Nb₆Mn₆BeSi₅ (#189) was studied in DFT-r2SCAN, where its maximum local magnetic moment equals 3.05 μB, its J_s equals 0.00 T, its modulus of the electron spin polarization P(E_F) equals 0.00 % and its FM stabilisation energy against the most favourable competing order equals -20 meV per magnetic atom.
CsMn₂SbBr₂ (#16) was studied in DFT-r2SCAN, where its computed bandgap equals 0.30 eV.
Within r2SCAN+rVV10, Fr₂SrCdAt₆ (#14) is found to have a computed bandgap of 2.06 eV.
Within r2SCAN+U, a (1 0 1)-oriented surface of CuNiGeO₄ (#74) is found to have a surface energy γ of 1.48 J m-2.
MgNiGeO4 (Imma) was studied in DFT-HSE06, where its mean AM spin splitting at the HSE06 level equals 0.068 eV.
LiScGeS4 (Cmcm) was studied in r2SCAN+rVV10, where its average volume per atom equals 20.5 A^3/atom.
Within DFT-r2SCAN, LiV₂Cr₂Co₂B₁₂ (#71) (no spin) is found to have an average volume per atom of 7.6 A^3/atom.
Li2Bi4Se7 (R-3m) was studied in r2SCAN+rVV10, where its net magnetic moment μ equals 0.00 Bohr magnetons per atom.